Simulation summary

Compound; Space group; Case; Theory; Remark; Result
AsGa₆InSb₆; P1; neutral vacancy on the antimony sublattice (VSb) (site 2 of 6), cell size N_atoms = 42; HSE06; -; calculated HOMO-LUMO gap 0.000 eV
F₇Na₂NiV; Imma; neutral vacancy on the fluorine sublattice (v_F) (next to 1 V), cell size N_atoms = 44; HSE06; not the ground state; "calculated HOMO-LUMO gap 0.620 eV; total magnetic moment per cell 17 μB; largest local magnetic moment (spin contribution) 2.284 μB"
HgSeTe₂Zn₂; P3m1; neutral antisite mercury on the zinc sublattice (HgZn) (site 4 of 4), cell size N_atoms = 36; vdW-DF-cx; -; calculated HOMO-LUMO gap 0.000 eV
Ca₃S₄Sb₂Te₂; C2/m; neutral vacancy on the calcium sublattice (VCa) (site 1 of 2), cell size N_atoms = 33; HSE06+D3(BJ); -; calculated HOMO-LUMO gap 0.000 eV
Hf₄S₁₀Ti; P-3m1; neutral vacancy on the sulfur sublattice (VS) (site 2 of 5), cell size N_atoms = 45; rVV10; -; calculated HOMO-LUMO gap 0.000 eV
AsCs₂Li₄Sb; Pmm2; substitutional zinc impurity at the lithium site (ZnLi) (next to 1 As, 3 Li and 2 Sb), sublattice concentration 1/16; RS-DDH; -; "calculated HOMO-LUMO gap 0.649 eV; total magnetic moment per cell 1 μB; largest local magnetic moment (spin contribution) 0.088 μB"
In7GaAs8; Cm; -; PBEsol; -; calculated HOMO-LUMO gap 0.000 eV
tetragonal LaVO4; I41/amd; Cu substituting for V, 1 in 6; HSE06; -; "calculated HOMO-LUMO gap 0.628 eV; largest local magnetic moment (spin contribution) 1.168 μB"
epsilon-InSe; -; substitutional lead impurity at the selenium site (PbSe) (site 1 of 2), sublattice concentration 1/16; r2SCAN+rVV10; -; calculated HOMO-LUMO gap 0.000 eV
BaB2VO6; R-3; Al substituting for B, 1 in 8; HSE06; -; "calculated HOMO-LUMO gap 2.454 eV; total magnetic moment per cell 4 μB; largest local magnetic moment (spin contribution) 1.004 μB"
O₂Se; Pmc2₁; substitutional gold impurity at the selenium site (AuSe) (site 2 of 2), sublattice concentration 1/8; r2SCAN+rVV10; -; calculated HOMO-LUMO gap 1.005 eV
AgCd₂S₄Tl; I-42m; -; HSE06; -; calculated HOMO-LUMO gap 1.165 eV
In3Ga5TeSe7; P3m1; neutral Ga vacancy (site 1 of 5), 48-atom cell; rVV10; -; calculated HOMO-LUMO gap 0.000 eV
MgMoN₂; P6₃/mmc; substitutional lanthanum impurity at the molybdenum site (LaMo), sublattice concentration 1/8; r2SCAN; -; calculated HOMO-LUMO gap 0.000 eV
Zn2VO4; Imma; -; BEEF-vdW; -; calculated HOMO-LUMO gap 0.046 eV
ScSbO4; P21/c; neutral Sb vacancy, 24-atom cell; LAK; -; calculated HOMO-LUMO gap 1.133 eV
MnS; I-4m2; Cr substituting for Mn, 1 in 16; HSE06; -; "calculated HOMO-LUMO gap 2.055 eV; total magnetic moment per cell 1 μB; largest local magnetic moment (spin contribution) 4.412 μB"
Cl₂N₂O₄PdRb₂; Cmce; neutral copper at an interstitial site (Cuᵢ), cell size N_atoms = 44; RS-DDH; -; "calculated HOMO-LUMO gap 2.166 eV; total magnetic moment per cell 1 μB; largest local magnetic moment (spin contribution) 0.313 μB"
BGaP₂; Pmc2₁; neutral interstitial gallium (Gaᵢ), cell size N_atoms = 32; MS1; -; calculated HOMO-LUMO gap 0.196 eV
NiCl2; P63mc; Te substituting for Cl (site 2 of 2), 1 in 16; HSE06; -; "calculated HOMO-LUMO gap 0.000 eV; total magnetic moment per cell 15 μB; largest local magnetic moment (spin contribution) 1.640 μB"
AgCuInGaSe4; I-4; Tl substituting for In, 1 in 4; r2SCAN; -; calculated HOMO-LUMO gap 0.122 eV
tetradymite-type Bi₂SeTe₂; R-3m; -; rev-vdW-DF2; -; calculated HOMO-LUMO gap 0.147 eV
As₃Be₄K; P4/mmm; neutral vacancy on the arsenic sublattice (VAs) (8-fold site), cell size N_atoms = 32; HSE06; -; "calculated HOMO-LUMO gap 0.000 eV; largest local magnetic moment (spin contribution) 0.039 μB"
wolframite-type GaO₄Ta; P2/c; substitutional selenium impurity at the gallium site (SeGa), sublattice concentration 1/4; B3PW91; -; "calculated HOMO-LUMO gap 2.051 eV; total magnetic moment per cell 1 μB"
GeO₈Zr₃; I-42m; substitutional molybdenum impurity at the germanium site (MoGe), sublattice concentration 1/4; HISS; -; "calculated HOMO-LUMO gap 4.282 eV; total magnetic moment per cell 2 μB"
PbS₂Sn; P-1; -; HSE06; -; calculated HOMO-LUMO gap 0.157 eV
Mo₄S₅SeTe₂; Pm; neutral vacancy on the sulfur sublattice (VS) (site 3 of 5), cell size N_atoms = 24; HSE06+D3(BJ); -; calculated HOMO-LUMO gap 0.000 eV
AgGaTe2; I-42d; Sn substituting for Te, 1 in 16; r2SCAN; -; calculated HOMO-LUMO gap 0.148 eV
tetragonal BaMoO₄; -; substitutional cobalt impurity at the molybdenum site (CoMo), sublattice concentration 1/4; PBEsol; -; calculated HOMO-LUMO gap 0.000 eV
AlAs₃Ga₂; P3m1; neutral antisite aluminum on the arsenic sublattice (AlAs) (site 5 of 6), cell size N_atoms = 36; MS2; -; calculated HOMO-LUMO gap 0.000 eV
As₂Ga₅NP₂; Imm2; neutral vacancy on the phosphorus sublattice (VP), cell size N_atoms = 30; LDA; -; calculated HOMO-LUMO gap 0.000 eV
KTl; P63/mmc; Pb substituting for Tl (site 1 of 2), 1 in 16; PBEsol+D3; -; calculated HOMO-LUMO gap 0.000 eV